{"compound": "Si-doped m-Hf0.5Zr0.5O2 (P21/c), 6.25 cat% Si", "system": "clamped to the polar phase's (001) plane at -2% biaxial strain, in its own lowest orientation, one quasi-random Hf15Zr15Si2O64 cell", "method": "HSE06 on r2SCAN+rVV10 geometries", "remark": "not checked against measurements; the monoclinic phase is strongly distorted", "energy relative to the polar Pca21 film [meV per formula unit]": -61.6}
{"compound": "P21/c ZrO2", "system": "clamped to the polar phase's (111) plane at +3% biaxial strain, in its own lowest orientation", "method": "HSE06 on r2SCAN+rVV10 geometries", "remark": "not checked against measurements", "energy relative to the polar Pca21 film [meV per formula unit]": -51.0}
{"compound": "P42/nmc tetragonal Hf0.5Zr0.5O2 containing 6.25% titanium on the metal sites", "system": "clamped to the polar phase's (001) plane at -1% biaxial strain, in its own lowest orientation, one quasi-random Hf15Zr15Ti2O64 cell", "method": "DFT-r2SCAN", "remark": "the same calculation in r2SCAN+rVV10 missed its lab check; the tetragonal cell has distorted in this method", "energy relative to the polar Pca21 film [meV per formula unit]": 40.4}
{"compound": "non-polar orthorhombic (Pbcn) HfO2 with Ce on 6.25% of the cation sites", "system": "clamped to the polar phase's (001) plane at -1% biaxial strain, in its own lowest orientation, one quasi-random Hf30Ce2O64 cell", "method": "DFT-r2SCAN", "remark": "not checked against measurements", "energy relative to the polar Pca21 film [meV per formula unit]": 16.3}
{"compound": "Mg-doped tetragonal (P42/nmc) Hf0.5Zr0.5O2 with Mg on 3.12% of cation sites and compensating vacancies on 1.56% of O sites", "system": "clamped to the polar phase's (111) plane at -1% biaxial strain, in its own lowest orientation, one quasi-random Zr16Hf15MgO63 cell", "method": "r2SCAN+rVV10", "remark": "this method missed its lab check; the tetragonal cell is distorted, and is tetragonal only on average", "energy relative to the polar Pca21 film [meV per formula unit]": 31.6}
{"compound": "antipolar orthorhombic (Pbca) Hf0.5Zr0.5O2 with Y on 6.25% of the cation sites and compensating vacancies on 1.56% of the O sites", "system": "clamped to the polar phase's (111) plane at -1% biaxial strain, in its own lowest orientation, one quasi-random Hf15Zr15Y2O63 cell", "method": "DFT-r2SCAN", "remark": "not checked against measurements", "energy relative to the polar Pca21 film [meV per formula unit]": -9.8}
{"compound": "HfO2, orthorhombic, space group Pbcn (No. 60)", "system": "clamped to the polar phase's (001) plane at +1% biaxial strain, in its own lowest orientation", "method": "DFT-r2SCAN", "remark": "not checked against measurements", "energy relative to the polar Pca21 film [meV per formula unit]": 60.9}
{"compound": "non-polar orthorhombic (Pbcn) Hf0.5Zr0.5O2 with Ce on 6.25% of the cation sites", "system": "clamped to the polar phase's (001) plane at -3% biaxial strain, in its own lowest orientation, one quasi-random Hf15Zr15Ce2O64 cell", "method": "DFT-r2SCAN", "remark": "not checked against measurements", "energy relative to the polar Pca21 film [meV per formula unit]": -17.7}
{"compound": "Ca-doped tetragonal (P42/nmc) Hf0.5Zr0.5O2 with Ca on 3.12% of cation sites and compensating vacancies on 1.56% of O sites", "system": "clamped to the polar phase's (001) plane at -1% biaxial strain, in its own lowest orientation, one quasi-random Zr16Hf15CaO63 cell", "method": "DFT (LDA)", "remark": "the same calculation in r2SCAN+rVV10 missed its lab check", "energy relative to the polar Pca21 film [meV per formula unit]": 21.3}
{"compound": "monoclinic (P21/c) ZrO2 with Al on 6.25% of the cation sites and compensating vacancies on 1.56% of the O sites", "system": "clamped to the polar phase's (111) plane at +2% biaxial strain, in its own lowest orientation, one quasi-random Zr30Al2O63 cell", "method": "HSE06 on r2SCAN+rVV10 geometries", "remark": "not checked against measurements; the polar phase is strongly distorted", "energy relative to the polar Pca21 film [meV per formula unit]": 10.1}
{"compound": "vacancy-compensated Ga-doped Pca2₁ Hf0.5Zr0.5O2, Ga on 6.25% of cation sites and vacancies on 1.56% of O sites", "system": "clamped to the polar phase's (111) plane at -1% biaxial strain, in its own lowest orientation, one quasi-random Hf15Zr15Ga2O63 cell", "method": "DFT (LDA)", "remark": "not checked against measurements", "energy relative to the polar Pca21 film [meV per formula unit]": 0.0}
{"compound": "vacancy-compensated Y-doped Pca2₁ ZrO2, Y on 6.25% of cation sites and vacancies on 1.56% of O sites", "system": "clamped to the polar phase's (111) plane at 0% biaxial strain, in its own lowest orientation, one quasi-random Zr30Y2O63 cell", "method": "HSE06 on r2SCAN+rVV10 geometries", "remark": "not checked against measurements", "energy relative to the polar Pca21 film [meV per formula unit]": 0.0}
{"compound": "antipolar orthorhombic Pbca HfO2 with a calcium cation fraction of 3.12% and a compensating oxygen-vacancy concentration of 1.56% of O sites", "system": "clamped to the polar phase's (001) plane at -2% biaxial strain, in its own lowest orientation, one quasi-random Hf31CaO63 cell", "method": "HSE06 on r2SCAN+rVV10 geometries", "remark": "not checked against measurements", "energy relative to the polar Pca21 film [meV per formula unit]": -54.4}
{"compound": "P21/c ZrO2 with 3.12% of the cations replaced by Ca, charge-balanced by O vacancies at 1.56% site concentration", "system": "clamped to the polar phase's (001) plane at +2% biaxial strain, in its own lowest orientation, one quasi-random Zr31CaO63 cell", "method": "DFT (LDA)", "remark": "not checked against measurements", "energy relative to the polar Pca21 film [meV per formula unit]": -65.1}
{"compound": "Sc-doped tetragonal (P42/nmc) Hf0.5Zr0.5O2 with Sc on 6.25% of cation sites and compensating vacancies on 1.56% of O sites", "system": "clamped to the polar phase's (111) plane at -1% biaxial strain, in its own lowest orientation, one quasi-random Hf15Zr15Sc2O63 cell", "method": "r2SCAN+rVV10", "remark": "this method missed its lab check", "energy relative to the polar Pca21 film [meV per formula unit]": 28.8}
{"compound": "P42/nmc tetragonal ZrO2 containing 6.25% germanium on the metal sites", "system": "clamped to the polar phase's (001) plane at 0% biaxial strain, in its own lowest orientation, one quasi-random Zr30Ge2O64 cell", "method": "HSE06 on r2SCAN+rVV10 geometries", "remark": "the same calculation in r2SCAN+rVV10 missed its lab check", "energy relative to the polar Pca21 film [meV per formula unit]": -8.3}